Within LDA, RuSi$_{23}$Ti$_{12}$ (P2) is found to have an electronic DOS in a window of about ±0.4 eV centered on the Fermi energy of 0.438 states/eV per atom.
Within r2SCAN+SOC, Hg substituting for Al in VAl12 (Im-3) (1 in 24) is found to have an electronic DOS in a window of about ±0.4 eV centered on the Fermi energy of 0.505 states/eV per atom.
Neutral interstitial cobalt ($\mathrm{Co_{i}}$) in Co$_{2}$LaY (Amm2) (28-site supercell) was studied in optPBE-vdW, where its electronic DOS in a window of about ±0.4 eV centered on the Fermi energy equals 1.152 states/eV per atom, its spin polarisation in the vicinity of the Fermi level equals -8.20 %, its total magnetization of the cell equals 1.729 μ_B and its largest local spin magnetic moment μ$_{spin}$ equals 0.473 μ_B.
Within PBEsol, Ga substituting for Al (site 2 of 2) in V12Al3Ge (Pmmm) (1 in 6) is found to have a substitution energy of -0.29 eV.
Within optB88-vdW, tin replacing titanium ($\mathrm{Sn_{Ti}}$) (site 2 of 2) in N$_{7}$NbTi$_{4}$Zr$_{2}$ (R$\bar{3}$m) (Sn doping level: 8.33%) is found to have an electronic DOS in a window of about ±0.4 eV centered on the Fermi energy of 0.418 states/eV per atom.
The neutral platinum vacancy ($\mathrm{V_{Pt}}$) (6-fold site) in MnO$_{6}$Pt$_{3}$ (Cmmm) (30-atom simulation cell, with respect to the elemental phases) was studied in PBEsol (remark: not the ground state), where its formation energy equals 0.88 eV.
Co$_{3}$Ga$_{2}$Ge$_{2}$ (100) (Immm) (7.8 Å thick) was studied in optB88-vdW, where its workfunction equals 4.84 eV.
Within r²SCAN, Pd substituting for Cu (6-fold site) in SrPtCu4 (P-6m2) (1 in 24) is found to have a substitution energy of -0.57 eV.
CSc$_{3}$Zn (Cmcm) was studied in HSE06, where its elastic Debye temperature θ$_{D}$ equals 423.9 K.
Within DD-RSH-CAM, BaMnO$_{6}$SrZr (F$\bar{4}$3m) (remark: not the ground state) is found to have a largest local spin magnetic moment μ$_{spin}$ of 3.200 μ_B.
Within r²SCAN, aluminum replacing indium ($\mathrm{Al_{In}}$) in WZ InP (substitution level 1/24) is found to have a substitution energy of -0.66 eV.
Within r²SCAN, the neutral palladium vacancy ($\mathrm{V_{Pd}}$) in Pd$_{2}$YZn$_{4}$ (P4$_{2}$/mnm) (28-site supercell) is found to have an electronic DOS in a window of about ±0.4 eV centered on the Fermi energy of 0.371 states/eV per atom.
Mg4SnGeO8 (F-43m) was studied in TM, where its volume per atom equals 10.7 Å³/atom.
Within HSE06, the (11-20) surface of InAl3P2Sb2 (R3m) (6.3 Å film) is found to have an electron affinity χ of 4.69 eV.
Within r²SCAN, FeTi$_{2}$ (110) (I4/mmm) (8.3 Å thick) is found to have a mean nearest-neighbour (NN) spacing of 2.422 Å, a film thickness measured between the outermost atomic centers of 6.228 Å and a minimum interatomic distance of 2.403 Å.
A neutral H interstitial in InGaBP3 (Cm) (36-atom cell) was studied in LDA (remark: doubtful: the moment doesn't fit the electron count, so bands are partly filled on this k-mesh), where its total magnetization of the cell equals 0.871 μ_B and its largest local spin magnetic moment μ$_{spin}$ equals 0.189 μ_B.
Within PBEsol, a slab cut parallel to the (10$\bar{1}$0) plane of GaIrV (around 12 Å in thickness, indices relative to the ordered structure's axes, outermost Ga exchanged for In) is found to have an electronic DOS in a window of about ±0.2 eV centered on the Fermi energy of 0.850 states/eV per atom.
Within PBEsol, Fe$_{3}$Ni (Fm$\bar{3}$m) is found to have a magnetic moment per atom of 2.10 Bohr magnetons per atom.
CaF$_{6}$In (001) (Fm$\bar{3}$m) (17.2 Å thick) was studied in PBEsol, where its surface energy per unit area equals 0.26 J/m².
The neutral magnesium vacancy ($\mathrm{V_{Mg}}$) (next to 5 Al, 8 Mg and 1 Sr) in Al$_{5}$Mg$_{7}$Sr (Cm) (26-atom simulation cell, with respect to the elemental phases) was studied in PBEsol, where its formation energy equals 1.01 eV.
Cu$_{8}$V (I4/mmm) was studied in HSE06 (remark: not the ground state), where its magnetic moment per atom equals 0.34 Bohr magnetons per atom.
Cr$_{2}$Mn$_{3}$V (110) (P4/mmm) (9.9 Å thick) was studied in r2SCAN+rVV10, where its surface energy per unit area equals 3.57 J/m².
Within PBEsol, the (110) surface of TiV2Mo (Fm-3m) (8.6 Å film) is found to have a surface energy per unit area of 2.46 J/m².
AgGaTe$_{3}$Zn (Cm) was studied in r²SCAN, where its CBM effective mass equals 0.08 m_e.
Within mBEEF, antimony replacing sulfur ($\mathrm{Sb_{S}}$) in 1T-S$_{2}$Ti (substitution level 1/18) is found to have a calculated occupied-unoccupied gap of 0.000 eV.
Palladium replacing platinum ($\mathrm{Pd_{Pt}}$) in 1T-PtS$_{2}$ (P$\bar{3}$m1) (substitution level 1/9) was studied in r2SCAN+D3(BJ), where its calculated maximum gap around the Fermi energy equals 0.572 eV and its calculated occupied-unoccupied gap equals 0.572 eV. In the lab, undoped PtS2 (P-3m1) shows a band gap of 0.95 eV.
Within HSEsol, the (001) surface of KHSe3 (P-1) (12.6 Å film) is found to have an E$_{vac}$ − E$_{VBM}$ of 5.40 eV.
Within PBEsol, a slab cut parallel to the (10$\bar{1}$0) plane of Cr$_{2}$Ti (thickness ≈ 8 Å) is found to have an electronic DOS in a window of about ±0.2 eV centered on the Fermi energy of 1.146 states/eV per atom.
Within LAK, a neutral O vacancy (site 2 of 10) in hilgardite-1A (Ca2H2B5O10Cl) (P1) (40-atom cell, from the pure elements) (remark: doubtful: it includes the strain energy of another functional's geometry) is found to have a formation energy of 6.31 eV.
Within r²SCAN, the neutral yttrium vacancy ($\mathrm{V_{Y}}$) (14-fold site) in GaRu$_{4}$Y$_{5}$ (P4/mmm) (40-atom simulation cell, with respect to the elemental phases) (remark: doubtful: a label or description may not fit the structure that was computed) is found to have a formation energy of 3.38 eV.
Within r2SCAN+SOC, copper replacing palladium ($\mathrm{Cu_{Pd}}$) in AgPdZn$_{2}$ (Fm$\bar{3}$m) (substitution level 1/8) is found to have a substitution energy of 1.08 eV.
Within HSE06, CdSSeZn (100) (Pmn2$_{1}$) (8.1 Å thick) is found to have an electron affinity χ of 3.66 eV.